{"compound": "Cu Σ11(113) grain boundary with C at interstitial sites 1 and 3 (3-fold supercell)", "method": "PET-MAD (a learned potential)", "ΔE_seg per defect [eV]": -0.53, "interfacial energy of the grain boundary [J/m2]": -0.19, "excess volume [Å]": 0.522}